Formula; Symmetry; Theory; E_mix (ref. BaAg2SnSe3Te and BaAg2SnS3Te, both P1) [meV/atom]
BaAg2SnSe2STe; P1; SevenNet-l3i5+D3(BJ) (machine-learned potential); 1.748